Simulation summary

crystal, space group, theory, result
monoclinic NaCr2O5, C2/c, r2SCAN, formation energy -2.07 eV/atom
cubic K2WO4, Fd-3m, HSE06, calculated band gap 6.54 eV